Calculated properties

[rVV10] Mg5CdPb6O12 (space group I4mm) (remark: doubtful: the cell and its end members may not have kept one structure): E_mix (ref. CdPbO2 and MgPbO2, both P4mm) = 22.46 meV/atom